BaTi3Nb4O17 (barium titanium niobium oxide) [No. 63] by r2SCAN → energy of formation -3.12 eV/atom
CaEu2I6 [P-31m] by r²SCAN+rVV10 → net moment 1.56 μB/atom